DFT results

DFT-HSE06 gives Al2MgSi10O24 [Cm, monoclinic] a computed energy band gap of 6.7 eV.